First-principles data

Sc4V6C9 [P2/m, monoclinic] by DFT-r2SCAN -> compression modulus 223 GPa
Cs2ZrO3 [Cmcm] by DFT-HSE06 -> calculated direct band gap 5.40 eV, calculated band gap including spin-orbit coupling 5.39 eV
Ti5Au4C4 [R-3m, rhombohedral] by DFT-r2SCAN -> net magnetization 0.00 μ_B/atom
Na2(NH3)2Te [C2/m] by vdW-DF3-opt2 -> formation enthalpy -0.48 eV/atom